Calculated properties

formula  space group  system  method  remark  result
Cs2Sn2O3  #59  -  r2SCAN+rVV10  -  formation energy per atom -1.62 eV per atom
MoB2P4  #186  (10-11) surface plane  DFT-r2SCAN  may be polar  surface formation energy 2.15 J/m2
dolomite-type BaTi(BO3)2  -  -  DFT-HSE06  -  theoretical E_gap 4.24 eV
BaTh3Ir2  #191  -  r2SCAN+rVV10  -  volume 31.2 Å³ per atom